DFT results

formula  space group  case  functional  remark  result
gasparite-(La) (lanthanum orthoarsenate)  -  -  DFT-r2SCAN  -  total magnetic moment per atom 0.00 μ_B/atom
Ga₆La₄O₁₅  Ima2, no. 46  (100) surface  DFT-r2SCAN  -  surface energy 1.26 J/m2
TiZr₃Sr₄O₁₂  P4/mmm, no. 123  (001) surface  DFT-r2SCAN  -  surface energy 1.08 J/m2
NbCuO₃  C2/m, no. 12  -  HSE06 with independent particles  -  HSE06 high-frequency dielectric constant in the independent-particle approximation 4.72; optical absorption coefficient at 193 nm (HSE06 bands) 76.18 per μm
Pr₃SbTe₂  C2/m, no. 12  -  r²SCAN+rVV10  -  width of the transparency window above the lowest plasmon 0.00 eV; hyperbolic window width ΔE 0.00 eV; chroma 12; L* colour parameter 56; CIELAB a* -7; b* component in CIE L*a*b* color space -10
Ti₃GeO₈  Cmmm, no. 65  -  r²SCAN+U+rVV10  -  K0 244 GPa
Na₂CN₂ (sodium cyanamide)  C2/m, no. 12  -  DFT-r2SCAN  -  total magnetic moment per atom 0.00 μ_B/atom
AlTa₃  Cmcm, no. 63  -  r²SCAN, for the best-conducting or the mean polarisation  above a zero of ε1 at 0.32 eV that is too damped to count  lowest plasmon energy for the most conductive or the average polarisation 20.80 eV
NaTmGeO4  Pnma  -  DFT-r2SCAN  -  K0 103 GPa
GaSc₇Y₈  P6̄m2, no. 187  -  DFT-r2SCAN  -  ΔHf 0.03 eV per atom
AgAsSe₂  R3̄m, no. 166  -  r²SCAN+rVV10  -  volumetric mass density 6.71 g/cm3; formation energy ΔEcp relative to the most competing phases 42 meV atom⁻¹; atomisation energy per atom 3.01 eV per atom; DOS at the Fermi level 0.03 per eV per atom
HgTeI  C2/m, no. 12  -  DFT-HSE06  -  computed Eg^dir 1.61 eV; computed Eg (with SOC) 1.25 eV
Hf₄CN₃  R3̄m, no. 166  -  DFT-r2SCAN  -  volumetric mass density 13.50 g/cm3; formation energy ΔEcp relative to the most competing phases 22 meV atom⁻¹; atomisation energy per atom 7.71 eV per atom; DOS at the Fermi level 0.26 per eV per atom
W₂VB₄  Immm, no. 71  (112) surface  DFT-r2SCAN  -  vacuum work function 4.73 eV
Y5Ru  C2/m  -  DFT-r2SCAN  -  volumetric mass density 5.21 g/cm3; formation energy ΔEcp relative to the most competing phases 81 meV atom⁻¹; atomisation energy per atom 4.60 eV per atom; DOS at the Fermi level 0.81 per eV per atom
Ga₄GeS₄  Pa3̄, no. 205  -  r²SCAN+rVV10  -  lattice thermal conductivity along the a axis at 300 K from the Boltzmann transport equation with r2SCAN 8.79 W/(m K); κ_lat,b (300 K, BTE, r2SCAN) 8.79 W/(m K); c-axis κ_lat at 300 K from first-principles Boltzmann transport (r²SCAN) 8.79 W/(m K); r2SCAN BTE mean free path Λ50 at 50% thermal conductivity accumulation at 300 K 302.4 nm; average LTC at 300 K excluding isotope scattering, from r2SCAN Boltzmann transport calculations 8.95 W/(m K); Γ_4ph/Γ_total of heat-carrying phonons at 300 K (r2SCAN, BTE) 4.0 %
MoSc₂O₆  P4₂/mnm, no. 136  -  r²SCAN+U  -  K0 197 GPa
Ni₃K₂Ge₅O₁₄  P1̄, no. 2  -  r²SCAN+U  -  maximum magnetic moment on an individual atom 1.69 μ_B; magnetic polarization J 0.00 T; magnetic energy difference ΔE = E_other − EFM (lowest-energy other order) -5 meV per magnetic atom
CuNbGe  Pnma, no. 62  (101) surface  DFT-r2SCAN  -  vacuum work function 4.83 eV
HoFe2Si2  I4/mmm  -  r²SCAN, from the Fermi surface  -  average Drude plasma frequency 3.98 eV
Ga₈CoZr₂  P4/mmm, no. 123  -  DFT-r2SCAN  -  cell volume per atom 16.3 A^3/atom
Sn₄CoMn  I4/m, no. 87  -  r²SCAN, with independent particles  -  optical constant k of the film at 193 nm 2.43; film RI at 193 nm 0.77; film thickness required to reach an optical density of 3 at 193 nm 47 nm
Cs₄P₂Se₉  C2/c, no. 15  (111̄) surface  r²SCAN+rVV10  -  surface energy 0.26 J/m2
Ir₂Sr₂Ge  Immm, no. 71  -  DFT-r2SCAN  -  ΔHf -0.47 eV per atom
TiVP₂O₈  R3, no. 146  -  r²SCAN+U  -  ΔHf -2.72 eV per atom
CuTh₂C₂  I4/mmm, no. 139  -  DFT-r2SCAN  -  shear modulus G 66 GPa; modulus of elasticity in tension 168 GPa
AgSr₈N₄  R3̄m, no. 166  -  DFT-r2SCAN  -  r2SCAN λ⟨ω²⟩ with spin-orbit correction where applied 55 meV²; ω_log (r2SCAN, with any SOC correction) 14.0 meV
Sc2AgSi2  P4/mbm  (301) surface  DFT-PBEsol  -  surface energy 1.58 J/m2
PbVO3  P4mm  -  r²SCAN+U  -  volumetric mass density 7.42 g/cm3; formation energy ΔEcp relative to the most competing phases 15 meV atom⁻¹
SrZnO2  Pnma  -  PBEsol, with HSE06's band energies  -  relative contribution of acoustic phonons to the resistivity for conduction electrons, to the nearest 5 per cent 0.00 %; electron transport relaxation time τe 24 fs; μn from full matrix elements, maximum over axes 130 cm² V⁻¹ s⁻¹; n-type Seebeck coefficient magnitude predicted by that model for 10¹⁸ carriers/cm³ 300 uV/K; electron density-of-states effective mass (HSE06) 0.34 m₀; acoustic-phonon share of the inverse hole mobility 1/μh (nearest 5%) 5 %
BaHgSn  P63/mmc  gap: HSE06  r²SCAN+rVV10, with independent particles  -  film thickness required to reach an optical density of 3 at 193 nm 66 nm; film RI at 193 nm 0.90; optical constant k of the film at 193 nm 1.73
Al₂MgTe₄  I4̄, no. 82  -  Boltzmann equation in r²SCAN  -  coherence fraction κC/(κP + κC) at 300 K from r2SCAN BTE calculations 0.68 %; max/min LTC anisotropy at 300 K (DFT-r2SCAN + BTE) 1.33; lowest principal lattice thermal conductivity at 300 K from the phonon Boltzmann equation with r2SCAN force constants 4.92 W/(m K); mode-averaged phonon linewidth normalized by frequency at 300 K with the r2SCAN meta-GGA 0.7 %; κl,avg (300 K, phonon BTE, r2SCAN) 5.46 W/(m K)